At the r2SCAN meta-GGA level, intermetallic NiPt<sub>5</sub>Cu<sub>4</sub>Ga<sub>2</sub> in No. 12 shows a calculated band gap of 0.00 eV.

At the r2SCAN+SOC level, ordered ZnSe<sub>0.75</sub>Te<sub>0.25</sub> in No. 8 shows a calculated band gap of 1.25 eV.

According to DFT (PBEsol), Mo<sub>2</sub>Ru<sub>2</sub>CoIrSi<sub>6</sub> in No. 42 ([010]–[001] shear strain: +3.6%) has a calculated band gap of 0.00 eV.

According to HSE06 hybrid DFT, SrGa4O7 in C2/c has a calculated band gap of 4.35 eV.